DFT results

* HfTi3N4 (Pm-3m, #221): DFT-PBEsol density of states within about 0.2 eV of the Fermi level 0.421 states/eV per atom, shear modulus (Hill average) 191.1 GPa, Young's modulus (Hill average) 471.0 GPa, elastic constant C11 652.3 GPa, elastic constant C12 113.9 GPa, elastic constant C44 151.5 GPa